Calculated properties

We ran DFT-r2SCAN on LaRhIrGa2 (P4/nmm) and found that its resistivity times mean free path along worst axis is 33.3 ×10⁻¹⁶ Ω m².

When hexagonal SrAuGe (P6$_{3}$/mmc) is calculated with DFT-r2SCAN, the calculated band gap is 0.00 eV.

We ran DFT-r2SCAN on Ti3Zn2Al2 (Immm) and found that its log moment slope with log volume is 6.57 and its hydrostatic bulk modulus is 113 GPa.

We ran DFT-r2SCAN on triclinic Ac$_{2}$MnNpO$_{8}$ (P$\bar{1}$) and found that its volume is 15.3 Å³/atom.